1. Cu3Ge (P63/mmc), (0001) surface, film thickness 12.5 Å: PBEsol surface energy 1.13 J/m^2